DFT results

Lu-doped layered hexagonal Al0.83Sc0.17N (16.7% of cation sites, layers held flat), stress-free, one quasi-random Al32Sc8Lu8N48 cell by HSE06 on r²SCAN+rVV10 geometries (remark: not checked against measurements) → valence band offset relative to the wurtzite phase (anion-aligned) 1.34 eV, CBM offset from the wurtzite phase with alignment at the anions -0.41 eV
layered hexagonal AlN (layers constrained to be planar) with 25% of the cations replaced by In atoms that fill adjacent basal planes one after another, stress-free, Al36In12N48 cell by HSE06 on r²SCAN+rVV10 geometries (remark: not checked against measurements) → valence band offset relative to the wurtzite phase (anion-aligned) -0.30 eV, CBM offset from the wurtzite phase with alignment at the anions 0.61 eV
B-doped rocksalt Ga0.75Sc0.25N with 2.08% of the cation sites substituted, stress-free, one quasi-random Ga35Sc12BN48 cell by HSE06 on r²SCAN+rVV10 geometries (remark: not checked against measurements) → valence band offset relative to the wurtzite phase (anion-aligned) 0.53 eV, CBM offset from the wurtzite phase with alignment at the anions -0.34 eV
layered hexagonal (held flat) Zn0.67Mg0.33O with Be on 8.33% of the cation sites, stress-free, one quasi-random Zn28Mg16Be4O48 cell by HSE06 on r²SCAN+rVV10 geometries (remark: not checked against measurements) → valence band offset relative to the wurtzite phase (anion-aligned) 0.19 eV, CBM offset from the wurtzite phase with alignment at the anions 0.09 eV
planar-constrained hexagonal h-AlN doped with Ge on 12.5% of cation sites and charge-balanced by 4.17% cation vacancies, stress-free, one quasi-random Al40Ge6N48 cell by HSE06 on r²SCAN+rVV10 geometries (remark: not checked against measurements) → valence band offset relative to the wurtzite phase (anion-aligned) -0.24 eV, CBM offset from the wurtzite phase with alignment at the anions -0.06 eV
zinc blende AlN with Er on 25% of the cation sites, stress-free, one quasi-random Al36Er12N48 cell by HSE06 on r²SCAN+rVV10 geometries (remark: not checked against measurements; 4f levels left out) → valence band offset relative to the wurtzite phase (anion-aligned) -0.10 eV, CBM offset from the wurtzite phase with alignment at the anions -0.39 eV
Y-doped zinc-blende Al0.67Sc0.33N (2.08% of cations replaced), stress-free, one quasi-random Al31Sc16YN48 cell by HSE06 on r²SCAN+rVV10 geometries (remark: not checked against measurements) → valence band offset relative to the wurtzite phase (anion-aligned) -0.05 eV, CBM offset from the wurtzite phase with alignment at the anions -0.70 eV